r2SCAN+rVV10 predicts that triclinic C9H14O3 [P-1] has an n-type DOS effective mass of 3.4 m₀, a NC (300 K) of 1.6e+20 per cm³, an energy difference between the first and second conduction bands of 0.20 eV, a hole effective mass of 45 m₀, a density of states effective mass of holes of 20 m₀ and an effective density of states in the valence band at 300 K of 2.3e+21 per cm³.
r2SCAN+rVV10 predicts that triclinic C14H13N5OZn [P-1] has an n-type DOS effective mass of 3.4 m₀, a NC (300 K) of 1.5e+20 per cm³, an energy difference between the first and second conduction bands of 0.11 eV, a hole effective mass of 5.5 m₀, a density of states effective mass of holes of 8.4 m₀ and an effective density of states in the valence band at 300 K of 6.1e+20 per cm³.
r²SCAN predicts that Rb3Ag2HP4O14 [P-1] has an n-type DOS effective mass of 11 m₀, a NC (300 K) of 9.6e+20 per cm³, a separation between the lowest conduction band and the next one of the same spin of 0.00 eV, a hole effective mass of 3.4 m₀, a density of states effective mass of holes of 11 m₀ and an effective density of states in the valence band at 300 K of 9.1e+20 per cm³.
r²SCAN gives rhombohedral Cu3 Na3 P2 [R-3m] an n-type DOS effective mass of 0.94 m₀, a NC (300 K) of 2.3e+19 per cm³, an energy difference between the first and second conduction bands of 1.29 eV, a hole effective mass of 0.66 m₀, a density of states effective mass of holes of 1.4 m₀ and an effective density of states in the valence band at 300 K of 4.2e+19 per cm³.
r2SCAN+rVV10 predicts that Rb2SeBr6 [Fm-3m] has an n-type DOS effective mass of 0.91 m₀, a NC (300 K) of 2.2e+19 per cm³, an energy difference between the first and second conduction bands of 1.25 eV, a hole effective mass of 1.5 m₀, a density of states effective mass of holes of 6.1 m₀ and an effective density of states in the valence band at 300 K of 3.8e+20 per cm³.
r2SCAN+rVV10 gives ilmenite-type TlSbO3 an n-type DOS effective mass of 4.2 m₀, a NC (300 K) of 2.1e+20 per cm³, an energy difference between the first and second conduction bands of 1.48 eV, a hole effective mass of 0.87 m₀, a density of states effective mass of holes of 0.86 m₀ and an effective density of states in the valence band at 300 K of 2e+19 per cm³.
r2SCAN+U gives EuFeTeO6 [P-31c] an n-type DOS effective mass of 10 m₀, a NC (300 K) of 7.9e+20 per cm³, a separation between the lowest conduction band and the next one of the same spin of 0.00 eV, an energy separation to the opposite-spin conduction band minimum of 2.07 eV, a hole effective mass of 3.4 m₀ and a density of states effective mass of holes of 3.8 m₀.
r²SCAN gives PbCdO3 [Pnma] an n-type DOS effective mass of 0.13 m₀, a NC (300 K) of 1.2e+18 per cm³, an energy difference between the first and second conduction bands of 2.86 eV, a hole effective mass of 4.7 m₀, a density of states effective mass of holes of 7.7 m₀ and an effective density of states in the valence band at 300 K of 5.3e+20 per cm³.